transition state in the aqueous cleavage of the Al-N bond of Al(OH)2(H2O)-NHAl(OH)2(H2O) (a cluster model of AlN) by HBr, 3 further explicit waters, etchant at 1 mol/L, its parts already together, direct path with no adduct; at this point: Al-Br forms and Al-N breaks by ωB97M-V/SMD//B3LYP-D4 → Wiberg bond index of the Al–N bond to the leaving group 0.11, IAO partial charge of the central Al 1.32 e, leaving-nitrogen IAO charge -1.06 e, forming-bond Al–Br Wiberg index 0.73
second transition state in the aqueous cleavage of the Al-N bond of [Al(OH)3-NH2]⁻ (a cluster model of AlN in an alkali) by H3PO4, 3 further explicit waters, etchant at 1 mol/L, a path on which the metal first binds the new group; at this point: Al-N breaks by ωB97M-V/SMD//B3LYP-D4 → Wiberg bond index of the Al–N bond to the leaving group 0.09, IAO partial charge of the central Al 1.48 e, leaving-nitrogen IAO charge -0.85 e
second transition state in the aqueous cleavage of the Al-N bond of [Al(OH)3-NH2]⁻ (a cluster model of AlN in an alkali) by HF2⁻, 3 further explicit waters, etchant at 1 mol/L, a path on which the metal first binds the new group; at this point: Al-N breaks by ωB97M-V/SMD//B3LYP-D4 (remark: continuum solvation is poor at so high a charge) → Wiberg bond index of the Al–N bond to the leaving group 0.10, IAO partial charge of the central Al 1.50 e, leaving-nitrogen IAO charge -0.84 e
the second transition state in the aqueous cleavage of the Al-N bond of Al(OH)2(H2O)-NHAl(OH)2(H2O) (a cluster model of AlN) by HF with H3O⁺, 3 further explicit waters, etchant at 1 mol/L, its parts already together, a path on which the metal first binds the new group; at this point: Al-N breaks and H transfer by ωB97M-V/SMD//B3LYP-D4 → Wiberg bond index of the Al–N bond to the leaving group 0.12, IAO partial charge of the central Al 1.55 e, leaving-nitrogen IAO charge -1.06 e